Computed values

Formula  Symmetry  Method  Remark  Result  measured
CsCl-type TlI  Pm-3m  DFT (LDA)  -  TO phonon at Γ 36.7 cm⁻¹  zone-centre TO phonon 53 cm⁻¹ (CsCl type, infrared absorption)
rock-salt europium telluride  Fm-3m  AM05  -  TO phonon at Γ 120 cm⁻¹  zone-centre TO phonon 111.7 cm⁻¹ (2 K, IR measurements)
parascandolaite (potassium magnesium fluoride)  -  r2SCAN+D4  the highest polar mode's  TO phonon at Γ 481 cm⁻¹  -
zircon-type LuVO4  I41/amd  r2SCAN+D3  the highest polar mode's  TO phonon at Γ 834 cm⁻¹  -
TiS3  P21/m  r2SCAN+rVV10  the highest polar mode's  TO phonon at Γ 564 cm⁻¹  -
rock-salt magnesium sulfide  Fm-3m  DFT-r2SCAN  -  TO phonon at Γ 236 cm⁻¹  zone-centre TO phonon 251 cm⁻¹ (NaCl type)
Sc3CrO6  R-3  RPBE  the highest polar mode's  TO phonon at Γ 586 cm⁻¹  -
zero-dimensional perovskite tetracesium lead hexabromide  R-3c  DFT-PBEsol  the highest polar mode's  TO phonon at Γ 106 cm⁻¹  -
cubic gallium phosphide  -  BEEF-vdW  -  TO phonon at Γ 342 cm⁻¹  zone-centre TO phonon 11 THz (given as lowest phonon mode)
1T-platinum disulfide  -  DFT-r2SCAN  the highest polar mode's  TO phonon at Γ 327 cm⁻¹  -
zircon-type scandium phosphate  I41/amd  DFT-r2SCAN  the highest polar mode's  TO phonon at Γ 1070 cm⁻¹  -
alpha-tin  -  vdW-DF3-opt2  -  TO phonon at Γ 176 cm⁻¹; LO phonon at Γ 176 cm⁻¹  zone-centre TO phonon 6 THz (α, 90 K, inelastic neutron scattering), zone-centre LO phonon 6 THz (α, 90 K, inelastic neutron scattering)